Calculated properties

Calculations on Zn-Mo co-doped wurtzite GaN with 37.5% Zn and 12.5% Mo on the cation sites (stress-free, one quasi-random Ga24Zn18Mo6N48 cell, uniform polarization reversal through the layered hexagonal structure) with r2SCAN+rVV10 (remark: an electronic state is unsure) yield a VTS per cation of 22.88 Å^3 and a ratio of lattice constants c/a at the transition state of 1.418. Calculations on interstitial Pd in Pb2ZrTiO6 (R3m) with DFT-r2SCAN (remark: the spin is unsure; a lower state may be missing) yield a number of singly occupied orbitals in the +4 charge state of 0.0, a number of singly occupied orbitals in the +2 charge state of 0.0, a number of singly occupied orbitals in the +1 charge state of 1, a number of singly occupied orbitals in the 0 charge state of 0.0 and a Pd local moment for q = +1 (PAW sphere) of 0.64 Bohr magnetons. Calculations on a TiN(111)/t-HfO2(100)/TiN(111) capacitor (P42/nmc film, N-terminated electrodes) under short-circuit boundary conditions (8 cation planes thick, clamped to the polar phase's lattice, pseudocubic indices, fourfold axis in the plane along the polar phase's long axis, rock-salt TiN strained to fit the film, abrupt single-domain model) with HSE06 band edges on the r2SCAN+rVV10 line-up (remark: this method missed its lab check; an electrode reconstructed) yield an electron injection barrier (average of top and bottom contacts) of 2.25 eV and a hole injection barrier averaged over the top and bottom electrodes of 3.94 eV. With DFT-PBEsol, we obtain for the band of the symmetric C-H stretch of CH2 bonded to C and three Mo (one mode per cell) at the reacting site before the step Et* → CH2=CH2* + H* (earlier: Et is adsorbed alone) on bare Mo(110) (1.1 nm² cell) (remark: such values missed their lab check in r2SCAN+rVV10) a harmonic frequency of 2515 cm-1. With binary-encounter-Bethe (BEB) theory on Hartree-Fock orbitals with an ωB97M-V threshold, we obtain for gaseous SiEt(NMe2)2 (name: bis(dimethylamido)(ethyl)silicon) (remark: this method missed its lab check) a maximum of the total ionization cross section σ_ion(E) for electron collisions of 24.2 Å². With PBEsol on HSE06 geometries, we obtain for Co at an interstitial site (Co_i) in alpha-Al2O3 (R-3c, #167) (charge +2, spin 3/2, about Ci symmetry, nucleus: Al with 6 O at 1.82 to 1.99 Å and 1 Co at 2.25 Å, 2.25 Å from the atom with the most spin, mean of 2 alike) (remark: the isotropic part lacks core polarization) an a_iso(²⁷Al) of -6.78 MHz and a ²⁷Al anisotropic hyperfine constant b (A∥ = a + 2b) of 1.06 MHz. With PBE0-D3(BJ) on r2SCAN+rVV10 geometries, we obtain for the reaction Ta-O + CH3OH → Ta-OCH3 + H-O of one molecule with one Ta-O bond in a-Ta2O5 (at one 1.97 Å bond picked for a low transition state and for a low product, with the attacked Ta bonded to 6 O, and the leaving O to 2 Ta at an angle of 171° to the bond) (remark: the same calculation in r2SCAN+rVV10 missed its lab check on reaction energies; a learned potential made the glass; other bonds change too; the search is unsure in glasses with a metal; the attacked bond doesn't fully break) an energy of the product minus that of the free molecule plus the empty glass of -0.65 eV. Calculations on the elementary step SiCl4* → SiCl3* + Cl* on tetragonal WSi2(112) (Si termination) with CH3 pre-adsorbed at 4.8 per nm² (1.24 nm² cell) with rev-vdW-DF2 (remark: this method missed its lab check on clean surfaces' barriers; only an estimate, as no saddle converged) yield an activation barrier relative to the adsorbed reactant of 1.66 eV and a saddle-point energy with respect to the gaseous reactant of 1.41 eV.